{"compound": "AlTi", "space_group": "P4/mmm", "system": "isolated [100] wire in vacuum, 1.28 nm in diameter,, indexed to the four-atom unit cell, 32 atoms per translational repeat, i.e. Al16Ti16", "method": "PBEsol on rescaled r2SCAN geometries", "Fermi-level DOS per atom [states/(eV atom)]": 0.903}
{"compound": "ZrN", "space_group": "Fm-3m", "system": "fluorine atoms randomly occupying nitrogen lattice sites, concentration 6% on the nitrogen sublattice, 2.9 per 100 sites overall", "method": "r2SCAN on PBEsol geometries", "Fermi-level DOS per atom [states/(eV atom)]": 0.32}
{"compound": "Pt2Al3", "space_group": "P-3m1", "system": "free-standing 0.81 nm diameter [0001] nanowire, 17 atoms per repeat, as Al10Pt7", "method": "PBEsol + non-self-consistent spin-orbit coupling on rescaled r2SCAN geometries", "Fermi-level DOS per atom [states/(eV atom)]": 0.494}
{"compound": "Al2Pt", "space_group": "Fm-3m", "system": "isolated [100] wire in vacuum, 0.94 nm in diameter,, wire stoichiometry Al16Pt8, 24 atoms in the 1D unit cell", "method": "RPBE on rescaled r2SCAN geometries", "Fermi-level DOS per atom [states/(eV atom)]": 0.378}
{"compound": "Al", "space_group": "Fm-3m", "system": "rhenium atoms randomly occupying aluminum lattice sites, 12.0 defects per 100 lattice sites", "method": "LDA on PBEsol geometries", "Fermi-level DOS per atom [states/(eV atom)]": 0.40}
{"compound": "OsSi", "space_group": "Pm-3m", "system": "free-standing (110) slab, 0.42 nm thick,, 2-layer slab", "method": "DFT-r2SCAN", "Fermi-level DOS per atom [states/(eV atom)]": 0.903}
{"compound": "ScAl3", "space_group": "Pm-3m", "system": "iridium atoms randomly occupying aluminum lattice sites, concentration 16% on the aluminum sublattice, 12.0 per 100 sites overall", "method": "r2SCAN on PBEsol geometries", "Fermi-level DOS per atom [states/(eV atom)]": 0.39}
{"compound": "Co2Si", "space_group": "Pnma", "system": "vacancies created by randomly removing Co atoms, 18% Co-site defects, equivalent to 12.0 in every 100 lattice sites, spins initialized ferromagnetically", "method": "DFT-PBEsol", "remark": "any ferromagnetism of this host is weak, and may not be real; a cell changed shape, which a film might not allow", "Fermi-level DOS per atom [states/(eV atom)]": 0.85}
{"compound": "HfAl3", "space_group": "I4/mmm", "system": "isolated [110] wire in vacuum, 0.48 nm in diameter,, tI8 D0₂₂ lattice, 6 atoms per period along the axis, as Al4Hf2", "method": "RPBE on rescaled r2SCAN geometries", "remark": "partly reconstructed from the ideal cut", "Fermi-level DOS per atom [states/(eV atom)]": 0.463}
{"compound": "W", "space_group": "Im-3m", "system": "free-standing (110) slab, 4.94 nm thick,, 22-layer slab", "method": "DFT-r2SCAN", "Fermi-level DOS per atom [states/(eV atom)]": 0.420}
{"compound": "Ta2N", "space_group": "P-3m1", "system": "free-standing (0001) slab, 2.45 nm thick,, 15 atomic planes, both surfaces ending in Ta 1.26 Å above the adjacent N plane as cut", "method": "PBEsol on rescaled r2SCAN geometries", "Fermi-level DOS per atom [states/(eV atom)]": 0.354}
{"compound": "TiSi2", "space_group": "Fddd", "system": "fluorine atoms randomly occupying silicon lattice sites, concentration 18% on the silicon sublattice, 11.9 per 100 sites overall", "method": "LDA on PBEsol geometries", "remark": "the lattice partly rebuilt itself on relaxing", "Fermi-level DOS per atom [states/(eV atom)]": 0.49}
{"compound": "Ir", "space_group": "Fm-3m", "system": "fluorine atoms randomly occupying iridium lattice sites, 2.9 defects per 100 lattice sites", "method": "DFT-PBEsol", "remark": "many defects may have changed form on relaxing; not fully relaxed", "Fermi-level DOS per atom [states/(eV atom)]": 0.90}
{"compound": "Al3Ni2", "space_group": "P-3m1", "system": "isolated [0001] wire in vacuum, 0.84 nm in diameter,, wire stoichiometry Al12Ni8, 20 atoms in the 1D unit cell", "method": "PBEsol on rescaled r2SCAN geometries", "Fermi-level DOS per atom [states/(eV atom)]": 0.787}
{"compound": "Mo", "space_group": "Im-3m", "system": "tantalum atoms randomly occupying molybdenum lattice sites, 6.0 defects per 100 lattice sites", "method": "DFT-PBEsol", "Fermi-level DOS per atom [states/(eV atom)]": 0.51}
{"compound": "Re", "space_group": "P63/mmc", "system": "isolated [10-10] wire in vacuum, 0.56 nm in diameter,, 8 atoms in one repeat length", "method": "RPBE on rescaled r2SCAN geometries", "Fermi-level DOS per atom [states/(eV atom)]": 1.16}